Calculated properties

GGA-PBEsol run on MgTiO3, (0001) film, about 9 Å thick, with Sn for the outermost Mg finished: theoretical minimum vertical band gap = 3.046 eV